Computed values

Calculations on ZrMoN<sub>2</sub> (P-6m2, #187) with GGA-PBEsol yield a mean density of states in a window of roughly ±0.2 eV centred on E<sub>F</sub> of 0.417 states/eV per atom, a mean Fermi velocity ⟨v<sub>F</sub>⟩ of 4.782 10⁵ m/s, a Hill-averaged shear modulus G<sub>H</sub> of 69.79 GPa, a Young's modulus E in the Hill approximation of 191.7 GPa, a single-crystal elastic constant C11 of 335.1 GPa and a single-crystal elastic constant C12 of 269.3 GPa.

Calculations on SnGe (P6<sub>3</sub>/mmc, #194) (at p = 6 GPa) with PW91 yield a mean density of states in a window of roughly ±0.2 eV centred on E<sub>F</sub> of 0.469 states/eV per atom and a mean Fermi velocity ⟨v<sub>F</sub>⟩ of 11.51 10⁵ m/s.

With GGA-PBEsol, we obtain for Co<sub>3</sub>Ni<sub>4</sub>Cu<sub>3</sub> (P3m1, #156) (ε<sub>biax</sub> = +2% in the (0001) plane, all other strains zero) a mean density of states in a window of roughly ±0.2 eV centred on E<sub>F</sub> of 0.960 states/eV per atom, a spin polarisation near the Fermi level of -56.13 %, a largest single-site spin moment (m<sub>max</sub>) of 1.794 μB, a total energy per atom referenced to zero strain of 12.79 meV per atom and a mean in-plane stress (negative in compression) of 9.112 GPa.

With GGA-PBEsol, we obtain for ZrHfC<sub>2</sub> (P4/mmm, #123) a mean density of states in a window of roughly ±0.2 eV centred on E<sub>F</sub> of 0.145 states/eV per atom.

Calculations on Fe<sub>2</sub>Co<sub>2</sub>N (P4/mmm, #123) (ε<sub>biax</sub> = -3.6% in the (001) plane, all other strains zero) with LAK yield a mean density of states in a window of roughly ±0.2 eV centred on E<sub>F</sub> of 0.606 states/eV per atom, a spin polarisation near the Fermi level of -71.95 % and a largest single-site spin moment (m<sub>max</sub>) of 2.781 μB.

With r²SCAN, we obtain for PdPtSi<sub>2</sub> (Pmn2<sub>1</sub>, #31) a mean density of states in a window of roughly ±0.2 eV centred on E<sub>F</sub> of 0.242 states/eV per atom.

Calculations on Zr<sub>4</sub>Al<sub>3</sub> (P6/mmm, #191) ((0001)-plane biaxial strain: -1.2%) with GGA-PBEsol yield a mean density of states in a window of roughly ±0.2 eV centred on E<sub>F</sub> of 0.541 states/eV per atom, a total energy per atom referenced to zero strain of 4.300 meV per atom and a mean in-plane stress (negative in compression) of -3.061 GPa.

Calculations on TiNbSi<sub>4</sub> (Amm2, #38) ((001)-plane biaxial strain: -4.5%) with LDA yield a mean density of states in a window of roughly ±0.2 eV centred on E<sub>F</sub> of 0.482 states/eV per atom.

With LDA, we obtain for Zr<sub>2</sub>CB (P4/mmm, #123) (using the Zr<sub>2</sub>CN cell parameters) a mean density of states in a window of roughly ±0.2 eV centred on E<sub>F</sub> of 0.314 states/eV per atom and a mean Fermi velocity ⟨v<sub>F</sub>⟩ of 7.402 10⁵ m/s.

With GGA-PBEsol, we obtain for HfZrNbN<sub>3</sub> (I4mm, #107) (ε<sub>biax</sub> = +1.6% in the (001) plane, all other strains zero) a mean density of states in a window of roughly ±0.2 eV centred on E<sub>F</sub> of 0.369 states/eV per atom, a total energy per atom referenced to zero strain of 12.63 meV per atom and a mean in-plane stress (negative in compression) of 11.09 GPa.

With optB88-vdW, we obtain for Pb<sub>3</sub>Ge<sub>7</sub> (Cm, #8) a mean density of states in a window of roughly ±0.2 eV centred on E<sub>F</sub> of 0.125 states/eV per atom.

With PBE+SOC, we obtain for AgCdInSb2 (Cmc21) (+1% biaxial strain in the (001) plane) a mean density of states in a window of roughly ±0.2 eV centred on E<sub>F</sub> of 0.365 states/eV per atom.